r²SCAN-D4//ωB97X-D3(BJ) gives gaseous HfF2(NH2) (name: amidodifluorohafnium) (remark: not checked against measurements) a vertical ionization potential of 7.52 eV, an ionization energy (adiabatic) of 7.21 eV, a vertical electron affinity (VEA) of 0.58 eV, an EA_ad of 0.59 eV and an E(neutral) − E(anion) at the anion's equilibrium geometry of 0.89 eV.